Computed values

Sr2Fe2O5 (space group No. 123) was studied in DFT (r2SCAN), where its maximum local magnetic moment equals 3.53 μ_B, its magnetic polarization J equals 0.00 T and its magnetic energy difference ΔE = E_other − EFM (lowest-energy other order) equals -363.4 meV per magnetic atom. As measured, Sr2Fe2O5 (Pnma) has an ordered moment of 4.5 μB (for Fe, 77 K).